Computed values

Crystal; Space group; System; Functional; Result
ZnIn2GeN4; I-42m; interstitial Cl; r2SCAN meta-GGA; "volume that one added Cl atom takes up 18.4 Å³; change of the cell's net moment with one Cl atom added 1 μB"
Ti₆Al₂C; P3̄m1; -; r2SCAN meta-GGA; "mean surface energy of the equilibrium shape 2.00 J/m²; share of the equilibrium shape on its main form of face 32 %; flatness of the equilibrium shape 1; elongation of the equilibrium shape 1.06; sphericity of the equilibrium shape 0.94; formation energy of a 5 nm particle -0.230 eV per atom"
K2Cu2ThSe4; C2/m; neutral Cu vacancy, Cu-rich; r2SCAN meta-GGA; formation energy 0.45 eV
Ca(OH)Cl; P6₃mc; -; HSE06 hybrid DFT; computed band gap 6.98 eV